Simulation summary

Q: What does HSE give for YSc2AlO6 [R3] (remark: doubtful: it includes the strain energy of another functional's geometry)?
A: The energy of mixing from YSc3O6 and YAl3O6 in the R-3 structure is 13.28 meV/atom.